Q: What does MS2 give for orthorhombic P₂SeTeTi₂ (Imm2, no. 44)?
A: The D(E) averaged from about 0.2 eV below to about 0.2 eV above EF is 0.082 states/eV per atom.